First-principles data

an O vacancy near the interface of GeO2 on Ge(111), 3.0 Å into the amorphous GeO2 from interface 1, at a site bonded to 2 Ge / r2SCAN (remark: one site in one model; one charge is only metastable; not converged with the cell's size; the same calculation in HSE06 missed its lab check) / energy of the +2/+1 charge transition level above the valence-band maximum of germanium -0.23 eV / energy of the +2/0 charge transition level above the valence-band maximum of germanium -1.08 eV